DFT results

DFT-PBEsol gives Zr2PdNiCu2Ga2 (P-4m2, tetragonal) a mean density of states in a window of roughly ±0.4 eV centred on EF of 0.417 states/eV per atom. DFT-r2SCAN gives CaHf5Al2N2 (P-1, triclinic) (long dopant–dopant distance) a mean density of states in a window of roughly ±0.4 eV centred on EF of 0.500 states/eV per atom and a defect pairing energy (negative when pairing is favourable) of 0.110 eV.